Simulation summary

Q: What does LAK ΔSCF on r2SCAN geometries give for a hydroxyl's O at interstitial H (charge +1) in a-InGaZnO4 (remark: a learned potential made the glass; some sites aren't minima in HSE06; some sites include a lasting rearrangement of the glass)?
A: The 1σ of the O 1s CLS (N = 66 sites) is 0.44 eV.

Q: What does r2SCAN ΔSCF give for a hydroxyl's O at interstitial H (charge -1; with two electrons trapped on metals) in amorphous In-Ga-Zn-O (In:Ga:Zn = 2:1:2) (remark: a learned potential made the glass; most sites may ionize in a larger cell; some sites aren't minima in HSE06; most sites include a lasting rearrangement of the glass; most sites are probably less stable than at charge +1)?
A: The 1σ of the O 1s CLS (N = 30 sites) is 0.44 eV.

Task: estimate the HSE06 ΔSCF on r2SCAN geometries result for a hydroxyl's O at interstitial H (charge -1; with two electrons trapped on metals) in amorphous In-Ga-Zn-O (In:Ga:Zn = 1:2:1) (remark: a learned potential made the glass; some sites may ionize in a larger cell; most sites include a lasting rearrangement of the glass; most sites are probably less stable than at charge +1).
Answer: 1σ of the O 1s CLS (N = 33 sites) 0.61 eV

Q: What does HSE06 ΔSCF on r2SCAN geometries give for a hydroxyl's O at an O vacancy holding two H (charge +2) in amorphous ternary oxide containing gallium and zinc in a mole ratio of 1 to 2 (remark: a learned potential made the glass; some sites include a lasting rearrangement of the glass)?
A: The 1σ of the O 1s CLS (N = 7 sites) is 0.58 eV.

Task: estimate the r2SCAN ΔSCF result for the O atom (of those within 4 Å) whose 1s level changes most at an O vacancy (charge +2) in amorphous ternary oxide containing indium and zinc in a mole ratio of 1 to 1 (remark: not checked against measurements; a learned potential made the glass; some sites aren't minima in HSE06; some sites include a lasting rearrangement of the glass).
Answer: 1σ of the O 1s CLS (N = 32 sites) 0.39 eV

Task: estimate the LAK ΔSCF on r2SCAN geometries result for a hydroxyl's O at interstitial H (charge +1) in amorphous In-Ga-Zn-O (In:Ga:Zn = 2:1:1) (remark: a learned potential made the glass; some sites aren't minima in HSE06; some sites include a lasting rearrangement of the glass).
Answer: 1σ of the O 1s CLS (N = 33 sites) 0.38 eV

Q: What does LAK ΔSCF on r2SCAN geometries give for the O atom (of those within 4 Å) whose 1s level changes most at an O vacancy holding one H (charge -1; with two electrons trapped on metals) in amorphous ternary oxide containing indium and zinc in a mole ratio of 2 to 1 (remark: not checked against measurements; a learned potential made the glass; most sites may ionize in a larger cell; some sites aren't minima in HSE06; some sites include a lasting rearrangement of the glass; most sites are probably less stable than at charge +1)?
A: The 1σ of the O 1s CLS (N = 22 sites) is 0.41 eV.

Task: estimate the HSE06 ΔSCF on r2SCAN geometries result for the O atom (of those within 4 Å) whose 1s level changes most at an O vacancy holding one H (charge +1) in amorphous In-Ga-Zn-O (In:Ga:Zn = 1:3:6) (remark: not checked against measurements; a learned potential made the glass; some sites include a lasting rearrangement of the glass).
Answer: 1σ of the O 1s CLS (N = 24 sites) 0.42 eV